First-principles data

| Crystal | Theory | Excess volume introduced by the dopant [Å^3] | Residual ΔE after dopant removal [eV] | Magnitude of the volume change remaining once the dopant is removed [Å^3] |
|---|---|---|---|---|
| Ga_Si at the a-Ti<sub>0.50</sub>Si<sub>0.50</sub>/Si contact (sample 11, plane 1, site 1, neighbours: 3 Ti, 3 Si) | DFT-r2SCAN | 1.69 | 0.00020 | 0.0014 |
| Ga for Si in plane 2 (site 2, with 2 Ge and 2 Si as neighbours) at a contact of amorphous Ti0.50(Si,Ge)0.50 on Si0.5Ge0.5, sample 3 | DFT-r2SCAN | -4.84 | 0.0025 | 0.79 |
| P_Si in the film at the a-Ti<sub>0.33</sub>Si<sub>0.67</sub>/Si interface (sample 1, site 12, neighbors: 4 Ti, 4 Si) | DFT-r2SCAN | -0.495 | 0.00044 | 0.31 |
| As_Si in the film at the a-Ti<sub>0.50</sub>Si<sub>0.50</sub>/Si interface (sample 1, site 8, neighbors: 7 Ti, 1 Si) | DFT-r2SCAN | 2.35 | 0.00092 | 0.39 |
| sample 10 of the junction between Si<sub>0.5</sub>Ge<sub>0.5</sub> and amorphous Ti<sub>0.50</sub>(Si,Ge)0.50 with Al in place of Ge (atomic layer 1, site 2, first coordination shell: 3 Ti, 2 Ge, 1 Si) | DFT-r2SCAN | -1.35 | 0.0010 | 0.23 |
| substitutional B on Si site 1 (2 Ge and 2 Si neighbors) in layer 3 of the a-Ti<sub>0.50</sub>(Si,Ge)0.50/Si<sub>0.5</sub>Ge<sub>0.5</sub> interface (sample 6) | DFT-r2SCAN | -12.8 | -6e-05 | 0.049 |
| boron impurity occupying silicon site 1 in plane 3, surrounded by 4 Si, at an amorphous Ti<sub>0.50</sub>Si<sub>0.50</sub> contact on silicon (sample 23) | DFT-r2SCAN | -10.5 | 0.00012 | 0.077 |
| substitutional P on Si site 1 (2 Ge and 2 Si neighbors) in layer 3 of the a-Ti<sub>0.50</sub>(Si,Ge)0.50/Si<sub>0.5</sub>Ge<sub>0.5</sub> interface (sample 6) | DFT-r2SCAN | -1.95 | 0.0015 | 0.27 |